Computed values

We ran rev-vdW-DF2 on substitutional Zn on the Rh site 3.3 Å below the Si-terminated (011) surface of MnP-type RhSi (lattice constants ordered b < a < c) (remark: this method missed its lab check on pure metals) and found that its substitution energy of Zn for Rh relative to bulk Zn and bulk Rh is 1.82 eV. When HNMe2 adsorbed on bare Pt(111) (coverage 0.94 per nm², intact) is calculated with vdW-DF2, the closest bonding distance of adsorbate N to surface Pt is 2.25 Å. When Al/Ni(111) (single adatom) is calculated with r²SCAN+rVV10 (remark: this method missed its lab check on metal adatoms), the adatom adsorption energy, E$_{ads}$ = E(slab+atom) − E(slab) − E(atom) is -4.153 eV. We ran HSE06 on r²SCAN geometries on an In atom (bonded to 5 O at 2.08 to 2.20 Å) in amorphous In-Ga-Zn oxide (In:Ga:Zn = 2:1:2) (defect-free, quenched sample 3) (remark: such values missed their lab check, which had only other elements; a learned potential made the glass) and found that its ¹¹⁵In quadrupolar coupling constant C_Q is -176 MHz. When gaseous CrBr4 (name: chromium tetrabromide) is calculated with r²SCAN-D4//ωB97X-D3(BJ) (remark: not checked against measurements; the double hybrid and the other functionals disagree), the vertical ionization potential is 9.29 eV. When the reaction O-H* + Ru(chd)(CO)3 → O-Ru(CO)3(chd·H)* (Ru(chd)(CO)3 = tricarbonyl(1,3-cyclohexadiene)ruthenium) at a full inhibitor layer of (dimethylamino)trimethylsilane (bound by SiMe3(NMe2) + H* → SiC3H9* + C2H7N; 2.8 per nm²) on amorphous SiO$_2$ with 4.1 OH/nm² (1.45 nm² surface unit cell, gas-phase pressure of 10 Pa) is calculated with transition-state theory on rev-vdW-DF2//r²SCAN+rVV10 (remark: not checked against measurements; from a constrained structure, not a true saddle; one patch of a glass that a learned potential made; the slab has a lower form; with estimated vibrations), the base-10 logarithm of the unimolecular rate constant from the adsorbed state in s⁻¹ at 250 °C is -33.0. We ran ωB97M-V/SMD//B3LYP-D4 on the aqueous oxidation of the Si-Si bond of SiH2-Si on an edge of a ten-atom cage cut from silicon and capped with H, as on a (100) face (a cluster model of silicon) by HO2⁻ (3 further explicit waters, etchant at 1 mol/L, multistep oxidation) (remark: this method missed its lab check) and found that its G$_{rel}$ of the reactant complex (RC) at 25 °C, with the infinitely separated reactants set to zero is 26.0 kJ/mol, its activation free energy from the separated reactants to the first transition state (Si–O bond formation) at 25 °C is 32.4 kJ/mol, its G$_{rel}$ of the intermediate (adduct, 25 °C, separated reactants as reference) is 13.4 kJ/mol, its Gibbs free energy of TS2 (Si–O bond formation, Si–Si and O–O bond cleavage) relative to the separated reactants at 25 °C is 45.0 kJ/mol and its product-complex free energy at 25 °C, referenced to the free reactants is -460.1 kJ/mol. When gaseous Nb(OH)2⁻ (triplet, anion of: dihydroxoniobium) is calculated with ωB97X-D3(BJ), the Nb–O distance (center to ligand) is 1.921 Å and the angle subtended at Nb by two O atoms is 179 deg.